Simulation summary

Formula & Space group & System & Theory & Remark & Result & measured \\
\hline
hexagonal Ca1 Ge2 La1 Pd4 (11-20) surface & P-6m2 & film thickness 8.7 Å & DFT-r2SCAN & - & density of states within about 0.2 eV of the Fermi level 0.671 states/eV per atom & - \\
monoclinic arsenic monosulfide (AsS) & C2/m & - & rVV10 & - & density of states within about 0.4 eV of the Fermi level 0.126 states/eV per atom & - \\
trigonal selenium & - & substitutional silver dopant (Ag_Se), 3.7% Ag-doped & HSE06+D3(BJ) & - & calculated widest gap near the Fermi level 0.659 eV & undoped Se (grey (trigonal), P3121): band gap 1.8 eV \\
monoclinic Ga4 O8 V1 & C2/m & substitutional tin impurity at the gallium site (Sn_Ga) (4-fold site), substituted fraction x = 1/8 & DFT-PBEsol & - & calculated widest gap near the Fermi level 1.781 eV; calculated gap between filled and empty levels 0.000 eV & - \\
orthorhombic Ag1 F5 Mg2 & Cmcm & substitutional oxygen impurity at the fluorine site (O_F) (site 3 of 3), substituted fraction x = 1/30 & DFT (LDA) & doubtful: it includes the strain energy of another functional's geometry & substitution energy 2.7 eV & - \\
AgCo2NiF8 & Cmmm & - & r2SCAN+rVV10 & not the ground state & net magnetic moment 0.8 μB per atom & - \\
Ge3Si4C3 & Cm & neutral C vacancy (site 1 of 3), 30-atom cell & DFT-PBEsol & - & density of states within about 0.4 eV of the Fermi level 0.199 states/eV per atom & - \\
cubic I1 Nb1 Se1 & F-43m & - & DFT-r2SCAN & - & density of states within about 0.4 eV of the Fermi level 0.676 states/eV per atom & - \\